Task: estimate the DD-PBE0 on HSE06 geometries result for Al on B's site next to a vacancy of N in h-BN in P63/mmc (at the measured lattice, charge 0, spin 1/2, about C2 symmetry, nucleus: N with 3 B at 1.43 to 1.47 Å, 1.43 Å from the atom with the most spin, mean of 2 alike).
Answer: isotropic ¹⁴N hyperfine coupling a 15.9 MHz, axial ¹⁴N hyperfine coupling b (A∥ = a + 2b) 2.31 MHz, quadrupole coupling eQVzz/h of ¹⁴N -0.27 MHz and net spin on the atom (in its Voronoi cell) 0.030 electrons

Task: estimate the HSE06 result for the Hf_Al–Y_Al pair in wurtzite aluminium nitride (charge -1, spin 1, about Cs symmetry, nucleus: N with 3 Al at 1.86 to 1.88 Å, 1 Hf at 2.12 Å and 1 Y at 2.97 Å, 2.12 Å from the atom with the most spin).
Answer: isotropic ¹⁴N hyperfine coupling a 4.27 MHz, axial ¹⁴N hyperfine coupling b (A∥ = a + 2b) -0.88 MHz, quadrupole coupling eQVzz/h of ¹⁴N -0.94 MHz, field-gradient asymmetry η 0.19, net spin on the atom (in its Voronoi cell) 0.102 electrons and net s spin on the atom (in its PAW sphere) 0.003 electrons